{"formula": "CaIr2Ga2", "sg": "I4/mmm", "xc": "r²SCAN", "C11 [GPa]": 192, "C12 [GPa]": 75.5, "C13 [GPa]": 92.4, "C33 [GPa]": 164, "C44 [GPa]": 40.6, "C66 [GPa]": 67.2}
{"formula": "FrCuCl6", "sg": "P-1", "xc": "r2SCAN+rVV10 shifted to the HSE06 gap", "refractive index extrapolated to infinite wavelength": 1.99, "high-frequency relative permittivity": 3.97, "optical constant n at 589 nm": 2.03, "birefringence Δn at long wavelengths": 0.153, "birefringence (λ = 589 nm)": 0.667, "absorption threshold for vertical transitions at α = 1 μm⁻¹ [eV]": 1.96}
{"formula": "Rb3CaCe2Se6", "sg": "C2/m", "xc": "r2SCAN+rVV10", "mean atoms-in-molecules (AIM) basin volume for Rb [Å³]": 28.7, "mean atoms-in-molecules (AIM) basin volume for Ca [Å³]": 14.3, "mean atoms-in-molecules (AIM) basin volume for Ce [Å³]": 20.4, "mean atoms-in-molecules (AIM) basin volume for Se [Å³]": 39.9}
{"formula": "Ba6RhAu2", "sg": "Pnnm", "xc": "r²SCAN", "calculated band-gap energy (incl. SOC) [eV]": 0.00}
{"formula": "Nd2Cu2Cd", "sg": "P4/mbm", "xc": "r²SCAN", "V_zz at the Cu nucleus [×10²¹ V/m²]": 4.38, "η_Q(Cu)": 0.33, "magnitude of e²qQ/h at the Cu site [MHz]": 23.3, "max. NQR freq. (Cu) [MHz]": 11.9, "V_zz at the Cd nucleus [×10²¹ V/m²]": 6.81, "η_Q(Cd)": 0.00}
{"formula": "NbW5", "sg": "Cmmm", "xc": "r²SCAN", "E_f [eV/atom]": -0.04}
{"formula": "SrLaGe", "sg": "Pnma", "xc": "r²SCAN", "shortest La–Ge bond length [Å]": 3.15, "shortest Sr–Ge bond length [Å]": 3.39}
{"formula": "NaBa4Mn2O9", "sg": "P321", "xc": "HSE", "largest sphere-integrated Mn moment magnitude [μB]": 2.57, "largest sphere-integrated O moment magnitude [μB]": 0.13}
{"formula": "MgIn5Sn2", "sg": "Pbam", "xc": "r²SCAN", "imaginary part of the dielectric constant due to interband transitions at 0.5 eV": 193, "imaginary part of the dielectric constant due to interband transitions at 0.75 eV": 104, "imaginary part of the dielectric constant due to interband transitions at 1 eV": 71, "imaginary part of the dielectric constant due to interband transitions at 1.25 eV": 51, "imaginary part of the dielectric constant due to interband transitions at 1.5 eV": 34, "imaginary part of the dielectric constant due to interband transitions at 2 eV": 17}
{"formula": "Ca2MgNi3Ge4", "sg": "P-4m2", "xc": "r²SCAN", "Ni 3d PDOS per atom integrated over occupied states": 8.9, "E_F-referenced center of mass of the occupied Ni 3d partial DOS [eV]": -1.95, "Ge 4s PDOS per atom integrated over occupied states": 1.6, "E_F-referenced center of mass of the occupied Ge 4s partial DOS [eV]": -8.72, "Ge 4p PDOS per atom integrated over occupied states": 3.4, "E_F-referenced center of mass of the occupied Ge 4p partial DOS [eV]": -2.88}
{"formula": "La3NiC4", "sg": "C2/m", "xc": "r²SCAN", "average volume per atom [Å^3/atom]": 17.3}
{"formula": "RbNaPu2Br8", "sg": "P2/m", "xc": "r2SCAN+rVV10", "calculated smallest direct band-gap energy E_g,dir [eV]": 1.07, "calculated band-gap energy (incl. SOC) [eV]": 0.88}